With one-shot HSE06 on r²SCAN+rVV10 orbitals and geometries, we obtain for a T-phase (P42/nmc) HfO2 (101) film with 6 layers of metal ions and vacuum on both sides (hkl for a 3.6 × 3.6 × 5.2 Å cell, adsorbate-free, 2 Hf → Sm substitution + 1 O vacancy per 45 Å² cell, Sm in cation layer 2 (surface = 1)) (remark: the same calculation in r2SCAN+rVV10 missed its lab check; the doped film is only metastable; the doped film is only metastable with the dopants in the middle) a segregation energy from the film's middle (negative if favorable) of -0.513 eV per Sm.